Si(CH₃)₃(N(CH₃)₂) + SiH₂Cl₂ → SiCl(CH₃)₂(N(CH₃)₂) + SiH₂ClCH₃ (gas phase, ligand exchange) by ωB97X-D3(BJ) -> reacting Si-C bond length in reactant 1 1.87 Å, BO_Mayer(Si–C) of the reacting bond in reactant 1 1.13, atomic charge of Si in the first reactant from Hirshfeld population analysis 0.41 e, reacting Si-Cl bond distance in reactant 2 2.04 Å, second-reactant Mayer bond order for the Si–Cl bond that undergoes reaction 1.18, Hirshfeld charge at the Si center of the second reactant 0.35 e
the second transition state in the aqueous cleavage of the Si-C bond of SiF3-CH3 (a cluster model of a low-k organosilicate) by water, 1 further explicit water, in pure water, associative path; at this point: Si-C breaks and H transfer by B3LYP-D4/C-PCM -> Si–C distance to the leaving group 2.106 Å, imaginary frequency magnitude 1482 1/cm
the transition state of the gas-phase reaction RuCp2 + Si(NH2)4 → Ru(NH2)Cp + Si(NH2)3(cyclo[CHCHCHCHCH]), singlet path, step 1 of 2; second reactant: a molecular model of an amino group; surface modeled: silicon nitride by ωB97X-D3(BJ) (remark: another of the model's groups binds in the highest saddle, which may lie too low) -> r_Si–C (bond formed during the reaction) 2.08 Å, MBO(Si–C) for the bond formed during the reaction 0.68
second transition state in the aqueous cleavage of the Si-C bond of SiF3-CH3 (a cluster model of a low-k organosilicate) by OH⁻, 4 further explicit waters, etchant at 1 mol/L, associative path; at this point: Si-O forms by B3LYP-D4/C-PCM -> Si–C distance to the leaving group 1.896 Å, imaginary frequency magnitude 64 1/cm, length of the forming Si–O bond 2.472 Å, angle between the incoming and leaving groups at the reaction center 87 °
second transition state in the aqueous cleavage of the Si-C bond of Si(OH)3-CH3 (a cluster model of a low-k organosilicate) by two HF, 3 further explicit waters, etchant at 1 mol/L, its parts already together, associative path; at this point: Si-C breaks and 2 H transfers by B3LYP-D4/C-PCM -> Si–C distance to the leaving group 2.068 Å, imaginary frequency magnitude 1058 1/cm
gaseous Si(tBu)F3⁺, doublet, cation of: (tert-butyl)trifluorosilane by ωB97X-D3(BJ) -> r(Si-C) (center to ligand) 2.053 Å, r(Si-F) (center to ligand) 1.553 Å, ∠C–Si–F 105 °, F–Si–F angle 113 °
gaseous Si(tBu)Cl3, name: (tert-butyl)trichlorosilane by ωB97X-D3(BJ) -> r(Si-C) (center to ligand) 1.863 Å, r(Si-Cl) (center to ligand) 2.039 Å, ∠C–Si–Cl 111 °, Cl–Si–Cl angle 108 °
the transition state of the gas-phase reaction Ru(C2H5)Cp(CO) + Si(CH3)(OSiH3)3 → Ru(Si(OSiH3)3)(C2H5)(CH3)Cp(CO), singlet path; second reactant: a molecular model of a methyl; surface modeled: a low-k organosilicate by ωB97X-D3(BJ) (remark: another of the model's groups binds in the highest saddle, which may lie too low) -> interatomic distance R(Si-C) of the cleaving bond 1.91 Å, MBO of the breaking Si–C bond 0.94, length of the forming Ru–Si bond 2.69 Å, forming-bond Ru-Si Mayer BO 0.35, length of the forming Ru–C bond 2.38 Å, forming-bond Ru-C Mayer BO 0.32
gaseous Si(CH2tBu)F3, name: trifluoro(neopentyl)silane by ωB97X-D3(BJ) -> r(Si-C) (center to ligand) 1.839 Å, r(Si-F) (center to ligand) 1.587 Å, smallest angle between Si–C and Si–F bonds at the same Si atom 110 °, θ_max(C–Si–F) 114 °, smallest angle subtended at silicon by two bonded fluorine atoms 106 °, largest ∠F–Si–F 107 °
the transition state of the gas-phase reaction HfCpCl3 + cyclo[OSiH2OSiH2OSiH2OSiH2] → Hf(OSiH2OSiH2OSiH2OSiH2(cyclo[CHCHCHCHCH]))Cl3, singlet path; second reactant: a molecular model of a siloxane ring of four Si; surface modeled: silica by ωB97X-D3(BJ) (remark: another of the model's groups binds in the highest saddle, which may lie too low) -> length of the forming Si–C bond 2.14 Å, forming-bond Si-C Mayer BO 0.63
gaseous SiMe(OH), name: hydroxo(methyl)silicon by ωB97X-D3(BJ) -> d(Si–C) 1.888 Å, d(Si–O) 1.665 Å, ∠C–Si–O 97 °
reactant complex of the gas-phase reaction Al(CH3CH(CH3)O)(CH3)2 + SiH(OSiH3)3 → AlH(CH3CH(CH3)O)(CH3) + Si(CH3)(OSiH3)3, singlet; second reactant: a molecular model of a hydride; surface modeled: silica by ωB97X-D3(BJ) -> r_Si–C (bond formed during the reaction) 3.98 Å, MBO(Si–C) for the bond formed during the reaction 0.00
third intermediate in the aqueous cleavage of the Si-C bond of Si(CH2SiH3)2(OH)-CH2SiH3 (a cluster model of SiC or SiCO) by acid hydrolysis with H3O⁺, 3 further explicit waters, etchant at 1 mol/L, dissociative path; at this point: with the bond broken and nothing in its place by B3LYP-D4/C-PCM -> Si–C distance to the leaving group 3.819 Å
second transition state in the aqueous cleavage of the Si-C bond of Si(OH)3-C(SiH3)3 (a cluster model of SiC or SiCO) by OH⁻, 3 further explicit waters, etchant at 1 mol/L, associative path; at this point: Si-C breaks and H transfer by B3LYP-D4/C-PCM -> Si–C distance to the leaving group 2.548 Å, imaginary frequency magnitude 164 1/cm
gaseous SiMe2(NMe2)2, name: bis(dimethylamino)dimethylsilane by ωB97X-D3(BJ) -> r(Si-C) (center to ligand) 1.873 Å, r(Si-N) (center to ligand) 1.726 Å, C–Si–C angle 108 °, smallest angle between Si–C and Si–N bonds at the same Si atom 108 °, θ_max(C–Si–N) 113 °, N–Si–N angle 106 °
gaseous Si(nPr)4 by PBE0-D3(BJ) -> Si-C bond distance, center to ligand 1.884 Å, IAO partial charge of the central Si atom 1.14 e, QTAIM atomic charge q(Si) at the central atom 2.82 e